DFT results

Formula; System; Theory; Remark; Minimum removal energy over the sites sampled, any ligands coming from the surface [eV]
OH-covered bixbyite-type In2O3(111) with 3.4 nm⁻² bridge-bonded OH, after one-for-one F-for-OH exchange of 3.4 OH nm⁻²; removal of one surface atom as InF3(g), periodic surface cell, 1.78 nm² in area; rev-vdW-DF2//r2SCAN+rVV10; "not checked against measurements; an upper bound"; 6.58
rearranged configuration of F-bearing a-HfO2 after HF adsorption at 3.3 molecules/nm²; removal of one surface atom as H2O(g), periodic surface cell, 1.20 nm² in area; r2SCAN+rVV10; "not checked against measurements; a rebuilt layer, which a real surface needn't reach; an upper bound; one patch of a glass that a learned potential made"; 1.52
Cu(111) surface carrying 6.1 adsorbed fluorine atoms per nm², with no termination before adsorption; removal of one surface atom as CuF(g), periodic surface cell, 0.66 nm² in area; rev-vdW-DF2//r2SCAN+rVV10; "not checked against measurements; an upper bound"; 3.64
Pd(110) surface carrying 9.3 adsorbed chlorine atoms per nm², with no termination before adsorption; removal of one surface atom as Pd(g), periodic surface cell, 0.86 nm² in area; r2SCAN+rVV10; "not checked against measurements; a rebuilt layer, which a real surface needn't reach; an upper bound; its electronic state is in doubt; r2SCAN+rVV10's magnetism here may be an artefact"; 4.58
GaN(0001) surface precovered with 3/4 ML OH and 1/4 ML H2O atop Ga, with 3.8 HF per nm² then adsorbed; removal of one surface atom as GaF3(g), periodic surface cell, 1.05 nm² in area; rev-vdW-DF2//r2SCAN+rVV10; "not checked against measurements; a rebuilt layer, which a real surface needn't reach; an upper bound; the polar slab has an unscreened field; the starting surface has a lower form"; 2.59
initially bare Si(100), with buckled dimers (p(2×2)), after adsorbing 8.5 H per nm²; removal of one surface atom as SiH4(g), 1.18 nm² cell; RPBE//r2SCAN+rVV10; "not checked against measurements; a rebuilt layer, which a real surface needn't reach; an upper bound"; 3.54
W(110) surface carrying 21.2 adsorbed oxygen atoms per nm², with no termination before adsorption; removal of one surface atom as WO(g), periodic surface cell, 0.85 nm² in area; rev-vdW-DF2//r2SCAN+rVV10; "not checked against measurements; a rebuilt layer, which a real surface needn't reach; an upper bound; this coverage is unstable against its neighbours, or a lower structure was missed"; 7.89
Pt(111) surface carrying 5.0 adsorbed bromine atoms per nm², with no termination before adsorption; removal of one surface atom as PtBr4(g), periodic surface cell, 0.80 nm² in area; r2SCAN+rVV10; "not checked against measurements; an upper bound; r2SCAN+rVV10's magnetism here may be an artefact"; 7.55
fluorinated TiO2(110) (rutile, rearranged, with terminal F and μ-F) + 7.0 adsorbed HF per nm²; removal of one surface atom as TiF4(g), periodic surface cell, 1.15 nm² in area; rev-vdW-DF2//r2SCAN+rVV10; "not checked against measurements; a rebuilt layer, which a real surface needn't reach; an upper bound; sensitive to the slab's thickness"; 1.06
initially bare NiSi(010), in the setting Pnma, whose b is the shortest axis, after adsorbing 14.2 Br per nm²; removal of one surface atom as NiBr2(g), 1.13 nm² cell; r2SCAN+rVV10; "not checked against measurements; a rebuilt layer, which a real surface needn't reach; an upper bound; the starting surface has a lower form"; 2.67
4H-SiC(0001), with one H on each top Si atom, after adsorbing 6.1 O per nm²; removal of one surface atom as SiO(g), 0.98 nm² cell; HSE06//r2SCAN+rVV10; "not checked against measurements; a rebuilt layer, which a real surface needn't reach; an upper bound; on the hexagonally stacked one of this polytype's two terraces; this coverage is unstable against its neighbours, or a lower structure was missed"; 9.50
β-Si3N4(0001) with 6.0 NH2 and 6.0 NH per nm², after replacing 6.0 NH2 per nm² by Br; removal of one surface atom as SiBr4(g), 1.50 nm² cell; RPBE//r2SCAN+rVV10; "not checked against measurements; an upper bound"; 5.08